Calculations on the (0 1 0) facet of Sc5S6 in C2/m, No. 12 (16.3 Å thin film) with HSE06 yield a work function of 3.23 eV. With LDA, we obtain for a (010) film of TiCoAl4 (about 10 Å thick (on the ordered crystal's own axes), with Pt for the outermost Al) a density of states within about 0.2 eV of the Fermi level of 0.744 states/eV per atom. Calculations on a (001) film of MgRuO4 (about 10 Å thick (on the ordered crystal's own axes), with S for the outermost O) with HSE06 (remark: doubtful) yield a calculated band gap of 0.72 eV. Calculations on PuPt in Cmcm, No. 63 with PBEsol+SOC yield a calculated band gap of 0.00 eV.